{"formula": "InAg2CuBa", "sg": "#107", "case": "+3% uniaxial strain along [001]", "xc": "PBEsol", "atomic volume [Å³ per atom]": 23.6}
{"formula": "PdY8", "sg": "#189", "case": "-2.4% biaxial strain in the (0001) plane", "xc": "r2SCAN", "mean density of states in a window of roughly ±0.2 eV centred on E_F [states/eV per atom]": 1.165, "ΔE vs. the undeformed cell [meV/atom]": 8.255, "average in-plane stress (σ_xx + σ_yy)/2 (tensile > 0) [GPa]": -2.047}
{"formula": "Ta3Nb3In2", "sg": "I4mm", "xc": "PBEsol", "K_0 [GPa]": 163}
{"formula": "GaInAl4P4As2", "sg": "#8", "case": "+4.5% uniaxial strain along [001]", "xc": "r2SCAN", "lattice parameter a [Å]": 20.66, "b-axis length [Å]": 3.914, "c-axis length [Å]": 7.177, "density ρ [g/cm3]": 3.474, "avg. NN distance r_NN [Å]": 2.405, "minimum first-shell coordination distance d_min of Al [Å]": 2.356}
{"formula": "Au2PtLu3", "sg": "#123", "xc": "r2SCAN", "calculated electronic band gap [eV]": 0.00}
{"formula": "In3Se3S", "sg": "#166", "xc": "PBEsol", "calculated electronic band gap [eV]": 0.00}
{"formula": "Mg2LaSmCu4", "sg": "P-6m2", "case": "-0.5% uniaxial strain along [0001]", "xc": "optB88-vdW+U", "net magnetization [Bohr magnetons per atom]": 0.76}
{"formula": "CdCa2O3", "sg": "#12", "xc": "HSE06", "energy relative to the ordered Immm structure [meV/atom]": 1.654}
{"formula": "WNi7", "sg": "Fm-3m", "xc": "HSE06", "remark": "doubtful: the run may have ended in a false, metastable or unconverged electronic or spin state", "net magnetization [Bohr magnetons per atom]": 0.27}
{"formula": "CaPS3", "sg": "#148", "case": "+1.5% uniaxial strain along [1-100]", "xc": "HSE06+D3", "atomic volume [Å³ per atom]": 24.5}
{"formula": "HfS2O6", "sg": "#164", "xc": "rev-vdW-DF2", "formation energy per atom [eV per atom]": -2.09}
{"formula": "Pb2Pt2La", "sg": "#129", "xc": "MS-B86bl", "remark": "doubtful: it includes the strain energy of another functional's geometry", "formation energy per atom [eV per atom]": -0.57}
{"formula": "MoNbS4", "sg": "#160", "case": "at 4.5 GPa", "xc": "LDA", "remark": "doubtful: the average over energy may be far from the value at the Fermi level itself, and can even change the other way", "mean density of states in a window of roughly ±0.2 eV centred on E_F [states/eV per atom]": 0.417}
{"formula": "MnCoY", "sg": "#51", "xc": "PET-OMat-S (machine-learned potential)", "formation energy per atom [eV per atom]": -0.03}
{"formula": "CoZrSi", "sg": "#186", "xc": "TASK", "mean density of states in a window of roughly ±0.2 eV centred on E_F [states/eV per atom]": 0.690}
{"formula": "SnCoFe", "sg": "#156", "xc": "WC", "mean density of states in a window of roughly ±0.2 eV centred on E_F [states/eV per atom]": 0.451, "spin polarisation near the Fermi level [%]": 18.05, "maximum local spin moment [μB]": 2.828}
{"formula": "NaInHfF6", "sg": "P312", "case": "+2% biaxial strain in the (10-10) plane", "xc": "HSE06", "calculated lowest direct bandgap [eV]": 5.684, "ΔE vs. the undeformed cell [meV/atom]": 0.776, "average in-plane stress (σ_xx + σ_yy)/2 (tensile > 0) [GPa]": 0.513}
{"formula": "Fe2Ta", "sg": "#227", "xc": "rev-vdW-DF2+SOC", "net magnetization [Bohr magnetons per atom]": 0.88}
{"formula": "BaGe3Te4", "sg": "#6", "case": "+1.5% biaxial strain in the (100) plane", "xc": "HSE06", "calculated lowest direct bandgap [eV]": 0.899}
{"formula": "BiCo3", "sg": "#139", "xc": "r2SCAN", "formation energy per atom [eV per atom]": 0.51}
{"formula": "carbon disulfide", "sg": "#60", "xc": "rev-vdW-DF2", "reciprocal of the direction-averaged inverse hole effective mass [m₀]": 1.137}
{"formula": "YLiPo2", "sg": "#166", "xc": "PET-MAD-S 1.6 (machine-learned potential)", "formation energy per atom [eV per atom]": -1.23}
{"formula": "MoNb3C4", "sg": "#166", "xc": "BEEF-vdW", "atomic volume [Å³ per atom]": 11.1}
{"formula": "TiSHCl", "sg": "#160", "xc": "TASK", "E_onset (α = 10 μm⁻¹) [eV]": 1.907, "power reflection coefficient at 589 nm [%]": 27.63, "refractive index at 589 nm": 3.010, "k at 589 nm": 0.747, "refractive index at 193 nm": 1.858, "k at 193 nm": 1.760}